DFT-r2SCAN predicts that YPt2Ga3 (space group C2/m) has a plasma frequency ω$_p$ of 3.64 eV, a Fermi velocity v$_F$ (rms) of 4.66 ×10⁵ m/s, an electrical resistivity times electron MFP of 19.6 ×10⁻¹⁶ Ω m², a minimum plasma frequency of 2.36 eV, a ħω_p (max) of 5.15 eV and a product of resistivity and electron mean free path along the most favourable axis of 10.6 ×10⁻¹⁶ Ω m². DFT-r2SCAN gives InBS2 (space group R-3m) an electron effective mass m$_n$* (density of states) of 2.2 m_e, an electron effective density of states (Nc) at 300 K of 8.3e+19 cm⁻³, an energy difference between the first and second conduction bands of 0.10 eV, an effective mass of holes of 1.1 m_e, a hole DOS effective mass of 4.2 m_e and an effective valence band density of states (300 K) of 2.2e+20 cm⁻³. r2SCAN+rVV10 predicts that BaLaCuSe$_3$ (space group Cmcm) has an electron effective mass m* of 0.63 m_e. DFT-r2SCAN gives Ti5In2Si2 (space group Cmce) an interband contribution to ε$_2$ at 0.5 eV of 62, an interband contribution to ε$_2$ at 0.75 eV of 43, an interband contribution to ε$_2$ at 1 eV of 31, an interband contribution to ε$_2$ at 1.25 eV of 25, an interband contribution to ε$_2$ at 1.5 eV of 24 and an interband contribution to ε$_2$ at 2 eV of 19.